Crystal	Symmetry	Case	Method	Result
1T-ZrTe2	P-3m1	-	DFT (r2SCAN)	total magnetic moment per atom 0.00 μB per atom
GaGe2Si15Te2(001)	Cmc2_1	-	r2SCAN+D4	surface energy γ 0.12 J m-2
Dy5Lu3Os2Al2	F-43m	-	DFT (r2SCAN)	B0 72 GPa
Pd12AuSb3	P4/mmm	-	DFT (r2SCAN)	B0 161 GPa
KLiY2Ge2S6	P-1	-	r2SCAN+rVV10	cell volume per atom 24.2 Å3/atom
Hf3Pt2B4	Immm	-	DFT (r2SCAN)	total magnetic moment per atom 0.00 μB per atom
Co3Ir2Ga4Al2	P-3m1	-	DFT-PBEsol	cell volume per atom 13.3 Å3/atom
Rh3In5GaTe	Fmm2	-	RPBE	Ead of H using RPBE -0.12 eV; adsorption energy of OH calculated with the RPBE functional -0.08 eV; RPBE adsorption energy of H relative to that of OH -0.04 eV
LaHg2Ga3	Cmcm	(001) surface	DFT (r2SCAN)	work function 4.06 eV
Ac4Bi2MgO4	I4/mmm	-	HSE06 with spin-orbit coupling	Eg,dir − Eg (HSE06+SOC) 0.00 eV; HSE06 band gap reduction due to spin-orbit coupling 0.64 eV
Na3Ag3As2	R-3m	-	hybrid DFT (HSE06)	theoretical minimum vertical gap between the valence and conduction bands 1.05 eV; theoretical SOC-corrected band gap 0.72 eV; theoretical density 4.73 g/cm³; energy relative to competing phases 5 meV/atom
Ba2Sr3O(O2)4	I4/mmm	(110) surface	DFT (r2SCAN)	surface energy γ 0.50 J m-2